Crystal; Symmetry; System; Theory; Remark; Result
Ca₆Mg₂O; Fm3̄m, #225; (111)-oriented surface, 17.5 Å thick film; GGA-PBEsol; -; surface formation energy 0.65 J/m^2
Zn4SeTe3; Cm; -; GGA-PBEsol; -; average bond length from Te to its 4 closest atoms 2.614 Å
Sr₄Li₃AgTe₄F₄; I4̄2m, #121; -; GGA-PBEsol; -; volume 21.5 Å³/atom
ordered Ba₀.₅Sr₀.₂₅Ca₀.₂₅Te; P2/m, #10; substitutional As impurity at the Te site (As_Te) (next to 3 Ba, 2 Ca and 1 Sr), As doping level: 12.5%; r2SCAN+rVV10; -; "net magnetic moment of the simulation cell (spin only) 1 μB; highest spin magnetic moment among all atomic sites 0.606 μB"
U₂PdS₄; Fdd2, #43; neutral S vacancy (V_S) (4-fold site), relative to the pure elements, supercell of 28 atoms; GGA-PBEsol; -; formation energy E_f 3.71 eV
hexagonal perovskite barium nickel trioxide; -; substitutional Mg impurity at the Ni site (Mg_Ni), site fraction 1/6; HSE; doubtful: it includes the strain energy of another functional's geometry; ΔE_sub 0.78 eV
VTe₄; P4/mcc, #124; (100)-oriented surface, 19.1 Å thick film; DFT-LDA; -; work function Φ 4.89 eV
CrFe2Ni9; P4/mmm; neutral Cr vacancy, 48-atom cell, from the pure elements; PET-OMat-S (machine-learned potential); -; formation energy E_f 1.28 eV
FeRh₄CuGa₂; P4/mmm, #123; neutral Fe vacancy (V_Fe), relative to the pure elements, supercell of 32 atoms; SevenNet-0 (machine-learned potential); -; formation energy E_f 1.17 eV
Bi₂S₂Se; -; substitutional Br impurity at the Se site (Br_Se) in a sheet, site fraction 1/7; r2SCAN+D4; -; ΔE_sub 0.20 eV
CuSnAsS₄; Imma, #74; neutral Cu-on-Sn antisite (Cu_Sn), 28-atom simulation cell; r²SCAN; doubtful: the moment doesn't fit the electron count, so bands are partly filled on this k-mesh; "net magnetic moment of the simulation cell (spin only) 1.638 μB; highest spin magnetic moment among all atomic sites 0.414 μB"
YbPb; P4/mmm, #123; neutral Pb vacancy (V_Pb), Pb-rich limit, 32-atom supercell; BEEF-vdW; doubtful: it includes the strain energy of another functional's geometry; formation energy E_f 1.23 eV
WMo₂VS₈; P3m1, #156; neutral W-on-Mo antisite (W_Mo) (site 1 of 2), 36-atom simulation cell; OFR2; -; "density of states within about 0.4 eV of the Fermi energy 0.120 states/eV per atom; spin polarization ratio near the Fermi energy -44.83 %; net magnetic moment of the simulation cell (spin only) 2.852 μB; highest spin magnetic moment among all atomic sites 0.940 μB"
TeAsI; C2/m; P substituting for As, 1 in 12; r2SCAN+D3(BJ); -; "lattice parameter a 13.79 Å; lattice parameter b 4.051 Å; unit-cell edge length c 9.088 Å; mean dopant-site bond length (CN = 5) 2.824 Å; per-atom volume change ΔV/V0 -0.509 %"
VWTaC₃; P3m1, #156; -; PET-OMAD-S (machine-learned potential); -; "elastic constant C44 200.2 GPa; Poisson's ratio νH in the Hill approximation 0.291; longitudinal sound velocity vl (polycrystalline) 6.465 km/s; isotropic aggregate VS 3.509 km/s; Debye temperature from elastic constants 540.9 K"
CsRbLiCdF₆; F4̄3m, #216; -; MS0; -; volume 15.9 Å³/atom